Pt₂CuGe₄ (R3̄m, #166)
functional: r2SCAN meta-GGA
free-carrier plasma energy without interband screening: 6.04 eV
lowest principal unscreened plasma frequency: 5.00 eV
lowest plasmon energy ħω_pl: 17.30 eV
plasmonic figure of merit −ε′/ε″ at 633 nm: 0.70
fraction of incident sunlight absorbed by an opaque specimen: 31 %
daylight transmittance of a 10 nm film: 26 %

PtAg₈Au₂ (Immm, #71)
functional: r2SCAN meta-GGA
free-carrier plasma energy without interband screening: 6.31 eV
lowest principal unscreened plasma frequency: 5.83 eV
plasmonic figure of merit −ε′/ε″ at 633 nm: 1.2
fraction of incident sunlight absorbed by an opaque specimen: 24 %
daylight transmittance of a 10 nm film: 39 %
bandwidth of hyperbolic dispersion: 0.00 eV

Ru₂CuZn (P4mm, #99)
functional: r2SCAN meta-GGA
free-carrier plasma energy without interband screening: 4.83 eV
lowest principal unscreened plasma frequency: 3.05 eV
lowest plasmon energy ħω_pl: 12.83 eV
fraction of incident sunlight absorbed by an opaque specimen: 35 %
daylight transmittance of a 10 nm film: 10 %
bandwidth of hyperbolic dispersion: 0.00 eV

Y2Mg3Cu4 (C2/m)
functional: r2SCAN meta-GGA
free-carrier plasma energy without interband screening: 4.12 eV
lowest principal unscreened plasma frequency: 3.57 eV
lowest plasmon energy ħω_pl: 12.29 eV
plasmonic figure of merit −ε′/ε″ at 633 nm: 0.76
fraction of incident sunlight absorbed by an opaque specimen: 33 %
daylight transmittance of a 10 nm film: 32 %

AgZn₃Ga₄ (C2/m, #12)
functional: r2SCAN meta-GGA
free-carrier plasma energy without interband screening: 8.23 eV
lowest principal unscreened plasma frequency: 5.96 eV
lowest plasmon energy ħω_pl: 12.52 eV
plasmonic figure of merit −ε′/ε″ at 633 nm: 1.1
fraction of incident sunlight absorbed by an opaque specimen: 15 %
daylight transmittance of a 10 nm film: 9 %

LaPd₂Au₃ (P6/mmm, #191)
functional: r2SCAN meta-GGA
free-carrier plasma energy without interband screening: 3.48 eV
lowest principal unscreened plasma frequency: 3.34 eV
lowest plasmon energy ħω_pl: 21.66 eV
plasmonic figure of merit −ε′/ε″ at 633 nm: 0.14
fraction of incident sunlight absorbed by an opaque specimen: 36 %
daylight transmittance of a 10 nm film: 25 %

Ni₃Cu₂ (R3̄m, #166)
functional: r2SCAN meta-GGA
free-carrier plasma energy without interband screening: 5.39 eV
lowest principal unscreened plasma frequency: 4.17 eV
lowest plasmon energy ħω_pl: 10.99 eV
plasmonic figure of merit −ε′/ε″ at 633 nm: 0.77
fraction of incident sunlight absorbed by an opaque specimen: 27 %
daylight transmittance of a 10 nm film: 23 %

Sc2GaBi (Cmcm)
functional: r2SCAN meta-GGA
free-carrier plasma energy without interband screening: 2.34 eV
lowest principal unscreened plasma frequency: 1.56 eV
lowest plasmon energy ħω_pl: 14.54 eV
fraction of incident sunlight absorbed by an opaque specimen: 52 %
daylight transmittance of a 10 nm film: 27 %
bandwidth of hyperbolic dispersion: 0.00 eV

Zn8Si (I4/mmm)
functional: r2SCAN meta-GGA
free-carrier plasma energy without interband screening: 10.35 eV
lowest principal unscreened plasma frequency: 10.13 eV
lowest plasmon energy ħω_pl: 13.18 eV
plasmonic figure of merit −ε′/ε″ at 633 nm: 2.6
fraction of incident sunlight absorbed by an opaque specimen: 11 %
daylight transmittance of a 10 nm film: 17 %

Ba₅MgAg₄ (P4/mmm, #123)
functional: r2SCAN meta-GGA
free-carrier plasma energy without interband screening: 3.84 eV
lowest plasmon energy ħω_pl: 6.68 eV
fraction of incident sunlight absorbed by an opaque specimen: 48 %
daylight transmittance of a 10 nm film: 40 %
bandwidth of hyperbolic dispersion: 0.00 eV
mean imaginary dielectric constant ε₂ due to interband transitions at wavelengths of 800 to 2500 nm: 8.5

YNiC (P4₂/mmc, #131)
functional: r2SCAN meta-GGA
free-carrier plasma energy without interband screening: 3.66 eV
lowest principal unscreened plasma frequency: 1.15 eV
lowest plasmon energy ħω_pl: 14.57 eV
fraction of incident sunlight absorbed by an opaque specimen: 51 %
daylight transmittance of a 10 nm film: 34 %
bandwidth of hyperbolic dispersion: 0.23 eV

Mg₄Rh₅Ge (P4/mmm, #123)
functional: r2SCAN meta-GGA
free-carrier plasma energy without interband screening: 5.23 eV
lowest principal unscreened plasma frequency: 3.74 eV
lowest plasmon energy ħω_pl: 17.72 eV
plasmonic figure of merit −ε′/ε″ at 633 nm: 0.31
fraction of incident sunlight absorbed by an opaque specimen: 38 %
daylight transmittance of a 10 nm film: 31 %

Ca4PdSn8 (Pmm2)
functional: r2SCAN meta-GGA
free-carrier plasma energy without interband screening: 4.34 eV
lowest principal unscreened plasma frequency: 3.02 eV
lowest plasmon energy ħω_pl: 12.76 eV
plasmonic figure of merit −ε′/ε″ at 633 nm: 0.97
fraction of incident sunlight absorbed by an opaque specimen: 29 %
daylight transmittance of a 10 nm film: 35 %

Rh₄CuAl₅ (P4/mmm, #123)
functional: r2SCAN meta-GGA
free-carrier plasma energy without interband screening: 4.57 eV
lowest plasmon energy ħω_pl: 19.74 eV
plasmonic figure of merit −ε′/ε″ at 633 nm: 0.29
fraction of incident sunlight absorbed by an opaque specimen: 42 %
daylight transmittance of a 10 nm film: 30 %
bandwidth of hyperbolic dispersion: 0.00 eV

ScIrGa (Pnma, #62)
functional: r2SCAN meta-GGA
free-carrier plasma energy without interband screening: 3.93 eV
lowest principal unscreened plasma frequency: 2.53 eV
lowest plasmon energy ħω_pl: 15.72 eV
fraction of incident sunlight absorbed by an opaque specimen: 41 %
daylight transmittance of a 10 nm film: 25 %
bandwidth of hyperbolic dispersion: 0.00 eV

HfTiCAs (P6̄m2, #187)
functional: r2SCAN meta-GGA
free-carrier plasma energy without interband screening: 4.06 eV
lowest principal unscreened plasma frequency: 2.82 eV
lowest plasmon energy ħω_pl: 20.39 eV
fraction of incident sunlight absorbed by an opaque specimen: 51 %
daylight transmittance of a 10 nm film: 30 %
bandwidth of hyperbolic dispersion: 0.03 eV

Yb₃AuIn₃Ge₂ (P6̄2m, #189)
functional: r2SCAN meta-GGA
free-carrier plasma energy without interband screening: 2.17 eV
lowest principal unscreened plasma frequency: 2.02 eV
lowest plasmon energy ħω_pl: 12.99 eV
fraction of incident sunlight absorbed by an opaque specimen: 44 %
daylight transmittance of a 10 nm film: 17 %
bandwidth of hyperbolic dispersion: 0.00 eV

Hf₄AgZn (P4/mmm, #123)
functional: r2SCAN meta-GGA
free-carrier plasma energy without interband screening: 3.20 eV
lowest principal unscreened plasma frequency: 2.51 eV
lowest plasmon energy ħω_pl: 13.53 eV
fraction of incident sunlight absorbed by an opaque specimen: 45 %
daylight transmittance of a 10 nm film: 22 %
bandwidth of hyperbolic dispersion: 0.00 eV

Pt₄B (R3̄m, #166)
functional: r2SCAN meta-GGA
free-carrier plasma energy without interband screening: 5.43 eV
lowest principal unscreened plasma frequency: 4.49 eV
plasmonic figure of merit −ε′/ε″ at 633 nm: 0.78
fraction of incident sunlight absorbed by an opaque specimen: 29 %
daylight transmittance of a 10 nm film: 29 %
bandwidth of hyperbolic dispersion: 0.00 eV

Pd₄CuTe (Cmcm, #63)
functional: r2SCAN meta-GGA
free-carrier plasma energy without interband screening: 3.44 eV
lowest principal unscreened plasma frequency: 3.09 eV
plasmonic figure of merit −ε′/ε″ at 633 nm: 0.33
fraction of incident sunlight absorbed by an opaque specimen: 37 %
daylight transmittance of a 10 nm film: 24 %
bandwidth of hyperbolic dispersion: 0.00 eV

Ta₆MoMn₅ (Cmmm, #65)
functional: r2SCAN meta-GGA
free-carrier plasma energy without interband screening: 4.57 eV
lowest principal unscreened plasma frequency: 4.28 eV
lowest plasmon energy ħω_pl: 22.95 eV
fraction of incident sunlight absorbed by an opaque specimen: 42 %
daylight transmittance of a 10 nm film: 10 %
bandwidth of hyperbolic dispersion: 0.00 eV

Hf₃WAl₈ (R3m, #160)
functional: r2SCAN meta-GGA
free-carrier plasma energy without interband screening: 3.39 eV
lowest principal unscreened plasma frequency: 3.33 eV
lowest plasmon energy ħω_pl: 17.39 eV
fraction of incident sunlight absorbed by an opaque specimen: 43 %
daylight transmittance of a 10 nm film: 18 %
bandwidth of hyperbolic dispersion: 0.00 eV

Ta₁₃Nb₃ (Amm2, #38)
functional: r2SCAN meta-GGA
free-carrier plasma energy without interband screening: 8.08 eV
lowest principal unscreened plasma frequency: 8.03 eV
lowest plasmon energy ħω_pl: 21.64 eV
plasmonic figure of merit −ε′/ε″ at 633 nm: 0.54
fraction of incident sunlight absorbed by an opaque specimen: 32 %
daylight transmittance of a 10 nm film: 42 %

RuPtAl₂ (Fm3̄m, #225)
functional: r2SCAN meta-GGA
free-carrier plasma energy without interband screening: 4.45 eV
lowest plasmon energy ħω_pl: 19.89 eV
fraction of incident sunlight absorbed by an opaque specimen: 49 %
daylight transmittance of a 10 nm film: 34 %
mean imaginary dielectric constant ε₂ due to interband transitions at wavelengths of 800 to 2500 nm: 24

Mo2Ga2C (P63/mmc)
functional: r2SCAN meta-GGA
free-carrier plasma energy without interband screening: 3.55 eV
lowest principal unscreened plasma frequency: 1.38 eV
lowest plasmon energy ħω_pl: 19.10 eV
fraction of incident sunlight absorbed by an opaque specimen: 46 %
daylight transmittance of a 10 nm film: 17 %
bandwidth of hyperbolic dispersion: 0.26 eV

Mo₃Al₄Ge₂ (C2, #5)
functional: r2SCAN meta-GGA
free-carrier plasma energy without interband screening: 2.53 eV
lowest principal unscreened plasma frequency: 1.99 eV
lowest plasmon energy ħω_pl: 19.66 eV
fraction of incident sunlight absorbed by an opaque specimen: 53 %
daylight transmittance of a 10 nm film: 30 %
bandwidth of hyperbolic dispersion: 0.00 eV

Pd2CuAl (Fm-3m)
functional: r2SCAN meta-GGA
free-carrier plasma energy without interband screening: 7.41 eV
lowest plasmon energy ħω_pl: 15.52 eV
plasmonic figure of merit −ε′/ε″ at 633 nm: 0.67
fraction of incident sunlight absorbed by an opaque specimen: 30 %
daylight transmittance of a 10 nm film: 39 %
mean imaginary dielectric constant ε₂ due to interband transitions at wavelengths of 800 to 2500 nm: 14

Ca2Ni4InSi3 (P-4m2)
functional: r2SCAN meta-GGA
free-carrier plasma energy without interband screening: 4.64 eV
lowest principal unscreened plasma frequency: 4.02 eV
lowest plasmon energy ħω_pl: 14.87 eV
plasmonic figure of merit −ε′/ε″ at 633 nm: 0.52
fraction of incident sunlight absorbed by an opaque specimen: 36 %
daylight transmittance of a 10 nm film: 35 %

Ti4CSb2N (P-3m1)
functional: r2SCAN meta-GGA
free-carrier plasma energy without interband screening: 4.41 eV
lowest principal unscreened plasma frequency: 3.37 eV
lowest plasmon energy ħω_pl: 16.73 eV
plasmonic figure of merit −ε′/ε″ at 633 nm: 0.19
fraction of incident sunlight absorbed by an opaque specimen: 42 %
daylight transmittance of a 10 nm film: 29 %

Sr₃Mn₂IrO₉ (P3̄m1, #164)
functional: r2SCAN+U
free-carrier plasma energy without interband screening: 1.86 eV
lowest principal unscreened plasma frequency: 1.41 eV
lowest plasmon energy ħω_pl: 11.23 eV
fraction of incident sunlight absorbed by an opaque specimen: 69 %
daylight transmittance of a 10 nm film: 56 %
bandwidth of hyperbolic dispersion: 0.00 eV

Zr₂CuAuGa₂ (P3m1, #156)
functional: r2SCAN meta-GGA
free-carrier plasma energy without interband screening: 2.31 eV
lowest principal unscreened plasma frequency: 1.85 eV
lowest plasmon energy ħω_pl: 14.10 eV
fraction of incident sunlight absorbed by an opaque specimen: 48 %
daylight transmittance of a 10 nm film: 20 %
bandwidth of hyperbolic dispersion: 0.00 eV

MgNbZnIn (Pmmm)
functional: r2SCAN meta-GGA
free-carrier plasma energy without interband screening: 4.16 eV
lowest principal unscreened plasma frequency: 3.99 eV
lowest plasmon energy ħω_pl: 14.26 eV
fraction of incident sunlight absorbed by an opaque specimen: 52 %
daylight transmittance of a 10 nm film: 28 %
bandwidth of hyperbolic dispersion: 0.00 eV